Simulation summary

UIr$_{3}$ (111) [Pm$\bar{3}$m, #221] (4.6 Å thin film) was studied in HSEsol, where its vacuum work function equals 4.08 eV.
Within HSE, Sc$_{3}$Cu (010) [Immm, #71] (4.8 Å thin film) is found to have a vacuum work function of 3.41 eV.
YScPt (10$\bar{1}$0) [P$\bar{6}$2m, #189] (6.1 Å thin film) was studied in r2SCAN+SOC, where its vacuum work function equals 2.96 eV.
Within r²SCAN, the (010) surface of Y3GaSe2 [Immm] (14.4 Å film) is found to have a vacuum work function of 3.37 eV.
CoNiCuAl (110) [F$\bar{4}$3m, #216] (4.0 Å thin film) was studied in r²SCAN (remark: doubtful), where its vacuum work function equals 4.61 eV.
L12-ordered CoPt$_{3}$ (111) (11.1 Å thin film) was studied in optB86b-vdW, where its vacuum work function equals 5.59 eV.
ScRuNiSi$_{2}$ (100) [I$\bar{4}$m2, #119] (9.6 Å thin film) was studied in HSE12s, where its vacuum work function equals 4.58 eV.
Within r²SCAN, La$_{3}$FeAl$_{3}$Si$_{2}$ (10$\bar{1}$0) [P$\bar{6}$2m, #189] (12.2 Å thin film) is found to have a vacuum work function of 2.84 eV.
Within r²SCAN, MgZr$_{2}$ (10$\bar{1}$1) [C2/m, #12] (10.9 Å thin film) is found to have a vacuum work function of 3.79 eV.
Within HSE12s, the (001) surface of TbScGe [I4/mmm] (7.7 Å film) is found to have a vacuum work function of 2.67 eV.
Within GGA-PBEsol, LaPtAlSi$_{2}$ (100) [I4mm, #107] (13.0 Å thin film) is found to have a vacuum work function of 3.98 eV.
Within r²SCAN, the (100) surface of LaNi2Si2 [P4/nmm] (4.0 Å film) is found to have a vacuum work function of 3.61 eV.
Within r2SCAN+D3(BJ), a nanosheet of Hf$_{3}$VS$_{2}$Se$_{6}$ [Cm, #8] (1 monolayer) is found to have a vacuum work function of 5.85 eV.
Ag$_{4}$Sn (110) [I4/m, #87] (13.8 Å thin film) was studied in MS-PBEl, where its vacuum work function equals 3.90 eV.
A neutral Br vacancy defect (v$_\text{Br}$) in a sheet of Cu$_{2}$SnBr$_{6}$ (periodic cell with 36 atoms) was studied in GGA-PBEsol, where its vacuum work function equals 5.55 eV.
The (100) surface of SnGe7C2 [I-4m2] (3.7 Å film) was studied in HISS (remark: doubtful), where its vacuum work function equals 4.20 eV.